Calculated properties

Within r2SCAN+rVV10, CsKTiS₃ (#15) is found to have an electron density-of-states effective mass of 5.1 m_e, an electron effective density of states (Nc) at 300 K of 2.9e+20 cm^-3, an energy difference between the first and second conduction bands of 0.23 eV, a hole effective mass mh* of 1.2 m_e, a hole DOS mass mdh of 2.7 m_e and a Nv at 300 K of 1.1e+20 cm^-3.
Gd₂SnH₂ (#139) was studied in r2SCAN, where its per-atom electron population of the occupied Gd(5d) states equals 2.1, its DOS-weighted average of E − EF over occupied Gd 5d states equals -3.11 eV, its per-atom electron population of the occupied Gd(4f) states equals 7.0, its DOS-weighted average of E − EF over occupied Gd 4f states equals -5.79 eV, its per-atom electron population of the occupied Sn(5s) states equals 1.3 and its DOS-weighted average of E − EF over occupied Sn 5s states equals -7.38 eV.
Fe2RhPt (P4/mmm) was studied in r2SCAN, where its maximum integrated spin magnetization within an atomic sphere equals 3.35 Bohr magnetons and its energy change from the most favourable altermagnetic order to the most favourable competing order equals -211 meV per magnetic atom.
Within r2SCAN+rVV10, K₃TlCl₆ (#14) is found to have an electron density-of-states effective mass of 1.6 m_e, an electron effective density of states (Nc) at 300 K of 4.9e+19 cm^-3, an energy difference between the first and second conduction bands of 0.04 eV, a hole effective mass mh* of 14 m_e, a hole DOS mass mdh of 15 m_e and a Nv at 300 K of 1.4e+21 cm^-3.
BaNb₂As₂ (#139) was studied in r2SCAN, where its interband contribution to ε2 at 0.5 eV equals 10, its interband contribution to ε2 at 0.75 eV equals 8.9, its interband contribution to ε2 at 1 eV equals 9.5, its interband contribution to ε2 at 1.25 eV equals 11, its interband contribution to ε2 at 1.5 eV equals 13 and its interband contribution to ε2 at 2 eV equals 11.
Within r2SCAN+U, BaYCuCoO₅ (#99) is found to have a formation energy relative to the convex hull of 0.0 meV per atom and a calculated density of 6.23 g/cm^3.
NaSrPaO₄ (#74) was studied in r2SCAN, where its absolute value of the nuclear quadrupole coupling constant of strontium equals 68.3 MHz, its highest ν_NQR(Sr) equals 10.5 MHz, its Vzz(Pa) equals 54.4 ×10²¹ V/m² and its Pa quadrupolar asymmetry parameter ηQ equals 0.82.
Within r2SCAN shifted to the HSE06 gap, MgP₂O₆ (#15) is found to have a direct-transition absorption onset at α = 1 × 10⁴ cm⁻¹ of 8.38 eV, a calculated absorption edge offset above Eg of 0.63 eV, a direct-transition absorption onset at α = 10 × 10⁴ cm⁻¹ of 9.68 eV, an absorption coefficient at 589 nm from direct transitions of 0.00 per μm and an ideal solar cell efficiency for a 0.5 μm thick absorber with direct absorption only of 0.0 %.
Within r2SCAN, Li₂BaCd₂Ge₂ (#166) is found to have a K0 of 41 GPa.
C₉H₁₆N₂O₄S (#4) was studied in r2SCAN+rVV10, where its calculated direct band gap equals 5.02 eV.
Ca₂RhAl₃ (#194) was studied in r2SCAN, where its Vzz(Al) equals -1.99 ×10²¹ V/m², its Al quadrupolar asymmetry parameter ηQ equals 0.24, its absolute value of the nuclear quadrupole coupling constant of aluminum equals 7.05 MHz and its highest ν_NQR(Al) equals 2.09 MHz.
Within r2SCAN+rVV10, Cs₆PbS₄ (#186) is found to have a Bader volume averaged over Cs sites of 38.4 Å^3, a Bader volume averaged over Pb sites of 27.9 Å^3 and a Bader volume averaged over S sites of 39.6 Å^3.